DFT results

crystal  symmetry  system  method  mean initial-state estimate of the O 1s binding energy [eV]  range of the initial-state estimates of O 1s over the sites [eV]
Pb3BiNiNb3O13  P1  element: O  r2SCAN, initial state alone  527.89  1.55